Simulation summary

formula; space group; system; theory; result
Pd6NiAg; P4/mmm; +1% uniaxial strain along [001], other dimensions held; WC; "density of electronic states g(E) within roughly 0.2 eV on either side of the Fermi level 1.531 states/eV per atom; spin polarization near EF -40.19 %; largest atomic spin magnetic moment 0.797 μB"
SnLa; Pm-3m; -; HSE06; enthalpy of formation -0.7 eV per atom
BiSbTe₃; C2/m; -; rSCAN; density of electronic states g(E) within roughly 0.2 eV on either side of the Fermi level 0.100 states/eV per atom
MgHgCd₂Te₄; Cm; -; r²SCANh; calculated energy band gap 1.4 eV